Computed values

Q: What does rev-vdW-DF2 give for the band of the rock of CH3 bonded to N (the highest in wavenumber of 4 such; one mode per cell) at the reacting site after the step SiMe3(NMe2) → SiMe3* + NMe2* on bare Mo(110) (1.1 nm² cell) (remark: such values missed their lab check in r2SCAN+rVV10; the product may have lower forms)?
A: The band position (harmonic approximation) is 1156 1/cm.